DFT results

hexagonal boron nitride, boron-on-nitrogen antisite, at the measured lattice, charge -1, spin 1/2, about C3v symmetry, nucleus: B with 3 B at 1.57 Å, part of the defect and with the most spin by r2SCAN on HSE06 geometries => nuclear quadrupole coupling constant of ¹¹B 4.44 MHz, local spin population from Voronoi analysis 0.437 electrons
Si2N2O (space group Cmc21), B on Si's site next to N on O's site, charge 0, spin 1, about C1 symmetry, nucleus: B with 4 N at 1.55 to 1.59 Å, part of the defect, 1.59 Å from the atom with the most spin by HSE06 hybrid DFT => nuclear quadrupole coupling constant of ¹¹B 0.97 MHz, electric field gradient asymmetry parameter 0.13, local spin population from Voronoi analysis -0.025 electrons, s-projected spin magnetization within the atom's PAW sphere -0.007 electrons, integrated p spin density inside the atomic PAW sphere -0.027 electrons
beta-silicon nitride, defect pair of boron incorporated on the silicon sublattice and aluminum incorporated on the silicon sublattice, charge -1, spin 1/2, about Cs symmetry, nucleus: B with 4 N at 1.59 to 1.63 Å, part of the defect, 1.63 Å from the atom with the most spin by HSE06 hybrid DFT => nuclear quadrupole coupling constant of ¹¹B 0.36 MHz, electric field gradient asymmetry parameter 0.60, local spin population from Voronoi analysis -0.011 electrons, s-projected spin magnetization within the atom's PAW sphere -0.004 electrons, integrated p spin density inside the atomic PAW sphere -0.014 electrons
MgO (space group Fm-3m), B on Mg's site next to Ga on Mg's site, charge +1, spin 1/2, about Cs symmetry, nucleus: B with 3 O at 1.53 Å and 3 Mg at 2.53 Å, part of the defect and with the most spin by HSE06 hybrid DFT (remark: this charge is never the stable one) => nuclear quadrupole coupling constant of ¹¹B -1.44 MHz, electric field gradient asymmetry parameter 0.05, local spin population from Voronoi analysis 0.656 electrons, s-projected spin magnetization within the atom's PAW sphere 0.128 electrons, integrated p spin density inside the atomic PAW sphere 0.275 electrons
4H-silicon carbide, defect pair of magnesium incorporated on the silicon sublattice and boron incorporated on the silicon sublattice, 4H polytype, charge 0, spin 3/2, on the quasi-cubic site of Si and the quasi-cubic site of Si, about C1 symmetry, nucleus: B with 4 C at 1.67 to 1.77 Å, part of the defect, 1.67 Å from the atom with the most spin by r2SCAN on HSE06 geometries (remark: the ground state is unsure; the sign means little, as η is near 1) => nuclear quadrupole coupling constant of ¹¹B 0.40 MHz